Pt2HfGa (space group P63/mmc) by r²SCAN → shear modulus 73.7 GPa, Young's modulus 197 GPa, Poisson ratio 0.34, density 15.6 g/cm³, hydrostatic bulk modulus 201 GPa, universal anisotropy index 0.19
Fe4 Mn1 Y1 (space group #216) by r²SCAN → unscreened plasma energy of free electrons 3.52 eV, lowest plasmon 8.90 eV, plasmonic quality −ε1/ε2 at 633 nm 0.17, sunlight absorbed by an opaque piece 39 %, daylight through a 10 nm film 22 %, mean interband ε2 from 800 to 2500 nm 37
O6 Ta1 V2 (space group #38) by HSE06 → sizes of the largest moments within atomic spheres (V) 1.47 μB
Ir1 La2 P4 Rh3 (space group #115) by r²SCAN → permittivity at 633 nm (ε1) 2.9, permittivity at 633 nm (ε2) 18